Simulation summary

[PBEsol] GePb4C5 (#160): E_form = 1.12 eV atom⁻¹
[SevenNet-0 (machine-learned potential)] CdZnSiO4 (#74): E_form = -1.68 eV atom⁻¹
[LDA] Pb2HgI6 (P3m1): E_form = -0.93 eV atom⁻¹
[MACE-MPA-0 (machine-learned potential)] AlB3N4 (#25) (remark: doubtful: it includes the strain energy of another functional's geometry): E_form = -0.89 eV atom⁻¹
[PBE] HfFe (#187): E_form = 0.17 eV atom⁻¹
[PET-OMAD-S (machine-learned potential)] SiSeH2 (#123): E_form = 0.19 eV atom⁻¹
[PBE] ZrTi3Si2Ge2 (#6): E_form = -0.71 eV atom⁻¹
[MS2] AgCuCl2 (#160): E_form = -0.30 eV atom⁻¹
[PBEsol] HfTaTi2Si4 (#47): E_form = -0.51 eV atom⁻¹
[PBE] Ru2FeSn (#225): E_form = 0.00 eV atom⁻¹
[PET-OMAD-S (machine-learned potential)] Zn2SSe (P-4m2): E_form = -0.74 eV atom⁻¹
[rSCAN] ordered Sb0.5As1.5Ga (#156): E_form = -0.13 eV atom⁻¹
[PET-MAD-S 1.6 (machine-learned potential)] Pd2Cd (#194): E_form = -0.23 eV atom⁻¹
[PET-OMat-S (machine-learned potential)] MgAu2SiS4 (Pmn21): E_form = -0.55 eV atom⁻¹
[rev-vdW-DF2] TiSiC2 (#156) (remark: doubtful: it includes the strain energy of another functional's geometry): E_form = -0.15 eV atom⁻¹
[PBE] HfCrNbN3 (#107): E_form = -1.08 eV atom⁻¹
[r2SCAN] VReS4, sheet: E_form = -0.89 eV atom⁻¹
[BLYP] Ti3Mo3Co7 (#160) (remark: doubtful: it includes the strain energy of another functional's geometry): E_form = -0.14 eV atom⁻¹
[PBEsol] Ag4Bi4Se7S (R3m): E_form = -0.26 eV atom⁻¹
[rVV10] InGaSSe (#187): E_form = -0.58 eV atom⁻¹
[PBE+D3(BJ)] Al2PAs (R3m) (remark: doubtful: it includes the strain energy of another functional's geometry): E_form = -0.49 eV atom⁻¹
[PBE+D3(BJ)] ordered MoS0.5Se1.5 (#164), P-3m1 atomic arrangement with 5% mixed pairs: E_form = -0.75 eV atom⁻¹
[MACE-MPA-0 (machine-learned potential)] SiTeO4 (#65): E_form = -1.71 eV atom⁻¹
[r2SCAN] Sr2ZrFeO6 (#225): E_form = -2.90 eV atom⁻¹